First-principles data

formula	space group	functional	result
monoclinic Al2In3N3P2	Cm	PET-OMat-S (machine-learned potential)	bulk elastic modulus 101 GPa
ScAgHfSe4	Imma	DFT-HSE06	calculated bandgap energy 1.12 eV